DFT results

monoclinic V2Se9 in C2/c was studied in r2SCAN+rVV10 and PBEsol+U, where its strongest infrared line equals 87 cm-1, its strongest infrared line's intensity equals 146 km/mol, its total infrared intensity equals 589 km/mol and its highest polar longitudinal frequency equals 345 cm-1. Conduction electrons in rhombohedral CaGe(BO3)2 in R-3 was studied in HSE06 with spin–orbit coupling, where its Seebeck coefficient at 600 K (doping 1e+18 per cm³) equals -648 μV/K, its Seebeck coefficient at 600 K (doping 1e+19 per cm³) equals -450 μV/K, its Seebeck coefficient at 600 K (doping 1e+20 per cm³) equals -257 μV/K and its Seebeck coefficient at 600 K (doping 1e+21 per cm³) equals -87 μV/K. orthorhombic KBaFeO3 in Cmce (at a temperature of 300 K) was studied in r2SCAN+U, where its lattice thermal conductivity within one 100 nm grain (a) equals 1.3 W/(m K), its lattice thermal conductivity within one 100 nm grain (b) equals 0.85 W/(m K) and its lattice thermal conductivity within one 100 nm grain (c) equals 0.92 W/(m K). tetragonal AgAlGeS4 in I-4 (at a temperature of 300 K) was studied in r2SCAN meta-GGA, where its lattice thermal conductivity within one 100 nm grain (a) equals 1.3 W/(m K), its lattice thermal conductivity within one 100 nm grain (b) equals 1.3 W/(m K) and its lattice thermal conductivity within one 100 nm grain (c) equals 1.5 W/(m K). Hole-type charge carriers in rhombohedral ZrSnO3 in R-3 was studied in r2SCAN with spin–orbit coupling, where its highest power factor over relaxation time (300 K) equals 3.2 ×10¹⁰ W/(m K² s), its highest power factor over relaxation time (600 K) equals 8.6 ×10¹⁰ W/(m K² s) and its highest power factor over relaxation time (900 K) equals 15 ×10¹⁰ W/(m K² s). Within HSE06 with spin–orbit coupling, conduction electrons in monoclinic Ag3SiF7 in Cm is found to have a Seebeck coefficient at 300 K (doping 1e+18 per cm³) of -430 μV/K, a Seebeck coefficient at 300 K (doping 1e+19 per cm³) of -238 μV/K and a Seebeck coefficient at 300 K (doping 1e+20 per cm³) of -82 μV/K. Within r2SCAN meta-GGA, KCuO2 in Cmcm is found to have an electron Frohlich coupling of 3.56, an electron polaron binding of 138 meV, an electron polaron mass of 4.1 m_e, a hole Frohlich coupling of 5.30, a hole polaron binding of 208 meV and a mean longitudinal polar phonon of 38 meV. cubic MgInCr4Se8 in F-43m was studied in r2SCAN meta-GGA, where its volume equals 22.6 Å³/atom. Within r2SCAN meta-GGA, orthorhombic ZnPt3O6 in Cmmm is found to have a rms displacement at 298 K (O, a) of 0.066 Å, a rms displacement at 298 K (O, b) of 0.067 Å and a rms displacement at 298 K (O, c) of 0.070 Å. Within r2SCAN with spin–orbit coupling, hole-type charge carriers in orthorhombic Ag2HgSiS4 in Pmn2_1 (remark: The undoped crystal's own electrons and holes change the coefficient by 10 μV/K or more up to 10¹⁸ per cm³ at 900 K, and the second set's often at heavier doping and lower temperature too. Those values hang on the gap, and on giving electrons and holes the same relaxation time. r2SCAN usually makes a gap too narrow. HSE06 gives these bands a gap of 1.65 eV) is found to have a Seebeck coefficient at 600 K (doping 1e+18 per cm³) of 614 μV/K, a Seebeck coefficient at 600 K (doping 1e+19 per cm³) of 416 μV/K, a Seebeck coefficient at 600 K (doping 1e+20 per cm³) of 230 μV/K and a Seebeck coefficient at 600 K (doping 1e+21 per cm³) of 95 μV/K. Ta 4f7/2 in monoclinic AlTaO4 in C2/m was studied in HSE06 hybrid DFT, where its binding energy from the valence band top equals 22.59 eV. Ni3(PO4)2·8H2O in C2/m was studied in r2SCAN+U+rVV10 and HSE06, where its static permittivity equals 5.5. Within r2SCAN with spin–orbit coupling, conduction electrons in rhombohedral Mg2ZnMoO6 in R3 is found to have a Seebeck coefficient at 300 K (doping 1e+18 per cm³) of -756 μV/K, a Seebeck coefficient at 300 K (doping 1e+19 per cm³) of -558 μV/K, a Seebeck coefficient at 300 K (doping 1e+20 per cm³) of -362 μV/K and a Seebeck coefficient at 300 K (doping 1e+21 per cm³) of -178 μV/K. monoclinic Sr2ZnSbN in P2_1/m was studied in r2SCAN with spin–orbit coupling (remark: The undoped crystal's own electrons and holes change the coefficient by 10 μV/K or more up to 10¹⁹ per cm³ at 900 K, and the second set's often at heavier doping and lower temperature too. Those values hang on the gap, and on giving electrons and holes the same relaxation time. r2SCAN usually makes a gap too narrow. HSE06 gives these bands a gap of 1.00 eV), where its undoped carriers of each sign (600 K) equals 1.1e+17 per cm³ and its undoped carriers of each sign (900 K) equals 2e+18 per cm³. shandite-type Ni3Sn2S2 in R-3m was studied in PBEsol with spin–orbit coupling, where its root mean square Fermi speed equals 0.35 ×10⁶ m/s, its coupling weighted logarithmic mean phonon energy equals 15 meV, its coupling weighted root mean square phonon energy equals 20 meV, its lambda times mean square phonon energy equals 150 meV², its phonon energy below which half of lambda lies equals 14 meV and its highest phonon energy equals 50 meV. stannite Cu2ZnSiS4 in I-42m was studied in r2SCAN meta-GGA, where its rms displacement along one axis at 0 K (Cu) equals 0.052 Å, its rms displacement along one axis at 0 K (Zn) equals 0.048 Å, its rms displacement along one axis at 0 K (Si) equals 0.047 Å and its rms displacement along one axis at 0 K (S) equals 0.049 Å.